clean NiAl(110) slab, Si atom (bonded to F and 3 C) of intact adsorbed SiMe3F, coverage = 1.08/nm2
functional: r2SCAN ΔSCF on r2SCAN+rVV10 geometries
remark: not checked against measurements; the hole is probably overscreened in this small cell
core-level Si 2p3/2 binding-energy shift (relative to Si bonded to F and 3 C in gaseous SiMe3F, after adding the adsorbate-free surface's work function): -0.01 eV
final-state (screening) part of the Si 2p3/2 shift (relative to Si bonded to F and 3 C in gaseous SiMe3F, after adding the adsorbate-free surface's work function): -1.59 eV

pristine α-Al$_2$O$_3$(0001), C atom (bonded to 3 H and N; one of 6 alike) of intact adsorbed SiH(NMe2)3, coverage = 0.73/nm2
functional: r2SCAN on r2SCAN+rVV10 geometries
C Bader charge (ground state): 0.37 e
final-state Bader charge of C, including the core-hole charge: -0.76 e
ΔN$_{Bader}$ of the adsorbate (core-hole state minus ground state, overestimates charge transfer): 0.11
difference between the highest and lowest initial-state C 1s shifts of like atoms: 0.49 eV

decomposition CH$_3$I* → CH$_3$* + I* over Si-terminated PtSi(011), indexed with b < a < c
functional: r2SCAN+rVV10//rev-vdW-DF2
remark: not checked against measurements
energy change of the surface reaction, each species adsorbed on its own: -2.60 eV

PhSH adsorbed on bare β-Mo2N(001), molecularly adsorbed at 0.69 per nm²
functional: r2SCAN+rVV10
remark: the surface is metastable, as it has a lower form; at best metastable, as a reacted form is lower in r2SCAN+rVV10
Q$_{Bader}$(adsorbate), net: -1.22 e
ΔWF on adsorption: -0.31 eV

splitting of Al(CH$_3$)Br$_2$* into AlBr$_2$* + CH$_3$* on the mixed aluminum/scandium-terminated Al$_3$Sc(111) surface
functional: harmonic transition-state theory on RPBE//rev-vdW-DF2
log10 k$_f$(200 °C) in s⁻¹: 2.3
log10 k$_f$(300 °C) in s⁻¹: 4.0
log10 k$_f$(400 °C) in s⁻¹: 5.1
common logarithm of the rate constant of the back reaction in s⁻¹ per site, at 300 °C and unit coverages: 7.3
reactive sticking coefficient at 300 °C (log10): -5.2

single gas-phase pair of neutral Be and S atoms, lowest-lying state found, measured from the free-atom dissociation limit
functional: scalar-relativistic PBE0
remark: not checked against measurements
interatomic potential at 0.7 Å: 73.90 eV
interatomic potential at 0.8 Å: 49.20 eV
interatomic potential at 0.9 Å: 33.05 eV
interatomic potential at 1 Å: 21.11 eV
interatomic potential at 1.1 Å: 12.18 eV
interatomic potential at 1.2 Å: 5.889 eV

gaseous Ni(NMe2), name: (dimethylamido)nickel
functional: ωB97M-V//ωB97X-D3(BJ)
weight of Ni-centered 3d orbitals in the vertical-ionization hole orbital: 61 %
weight of Ni-centered 4s orbitals in the vertical-ionization hole orbital: 36 %
rms radius of the hole orbital for vertical ionization: 1.2 Å

wurtzite GaN with Y on 25% of the cation sites, stress-free, one quasi-random Ga36Y12N48 cell, single domain
functional: r2SCAN+rVV10
e33 (clamped-ion): -0.82 C m⁻²
internal-strain contribution to the piezoelectric constant e33: 2.48 C m⁻²
C33 at fixed internal atomic coordinates: 361 GPa